First-principles data

BiSO (I4/mmm) | DFT-PBEsol | formation energy -0.9 eV/atom
Fe6NO (R-3) | RPA@PBEsol (remark: doubtful: it includes the strain energy of another functional's geometry) | formation energy -0.1 eV/atom
La4Au3Ge (Pmm2) | DFT-PBEsol | formation energy -0.8 eV/atom
antiferroelectric KCN | DFT (LDA) | formation energy -0.3 eV/atom; vs measured: KCN (Fm-3m): formation enthalpy = -112.5 kJ/mol (298 K)